Simulation summary

- trigonal BaRuSbO₆ [P312, no. 149]: DFT-r2SCAN root-mean-square displacement of Ba along one axis at 298 K 0.096 Å, root-mean-square displacement of Ru along one axis at 298 K 0.071 Å, root-mean-square displacement of Sb along one axis at 298 K 0.071 Å, root-mean-square displacement of O along one axis at 298 K 0.094 Å
- Li2GeO3 [Cmc21], Li on Ge's site: r2SCAN with HSE06 band edges ZPL (h⁺ capture at q = -1) 2.99 eV
- monoclinic La₂Au₂Zn₃ [C2/m, no. 12], 197Au nuclear gamma resonance (NGR) spectrum: DFT-r2SCAN Au Mössbauer ΔE_Q -1.87 mm/s, zz component of the Au electric-field-gradient tensor in its principal axis system -16.3 ×10²¹ V/m², quadrupole asymmetry parameter for gold 0.72
- orthorhombic Sr₂IrGe [Amm2, no. 38], 193Ir nuclear gamma resonance (NGR) spectrum: DFT-r2SCAN Ir Mössbauer ΔE_Q -2.62 mm/s, zz component of the Ir electric-field-gradient tensor in its principal axis system -16.7 ×10²¹ V/m², quadrupole asymmetry parameter for iridium 0.31
- AgCuCd2F8 [P-1]: r2SCAN shifted to the HSE06 gap lowest photon energy with direct absorption coefficient α_dir ≥ 10 μm⁻¹ 5.09 eV
- tetragonal Zr₂MnRh [P4/mmm, no. 123]: r2SCAN + SOC orbital moment of Zr for c-axis magnetisation -0.022 μ_B, orbital moment of Mn for c-axis magnetisation 0.004 μ_B, zirconium orbital moment m_orb for S ∥ a -0.018 μ_B, manganese orbital moment m_orb for S ∥ a -0.002 μ_B, rhodium orbital moment m_orb for S ∥ a 0.026 μ_B
- tetragonal Zr₄CoAu [P4/mcc, no. 124], 197Au nuclear gamma resonance (NGR) spectrum: DFT-r2SCAN Au Mössbauer ΔE_Q -0.20 mm/s, zz component of the Au electric-field-gradient tensor in its principal axis system -1.89 ×10²¹ V/m², quadrupole asymmetry parameter for gold 0.00
- triclinic Mg₂ScI₆ [P1̄, no. 2]: r2SCAN+rVV10 first-neighbor distance r(Mg–I) 2.91 Å, first-neighbor distance r(Sc–I) 2.97 Å